Simulation summary

| Formula | System | Functional | Remark | Bader charge Q_B (reacting Sn, TS) [e] | Bader charge Q_B (reacting O, TS) [e] |
|---|---|---|---|---|---|
| bare rutile SnO2(110) | etch step Br2(g) → Br (on 1 O) + Br (on 1 Sn) (Br2 breaking its Br-Br bond), 1.29 nm² cell | r2SCAN+rVV10 | may be too low, as electrons may enter the slab's coarsely sampled conduction band; sensitive to the slab's thickness; charges from the smooth valence density | 2.42 | -1.00 |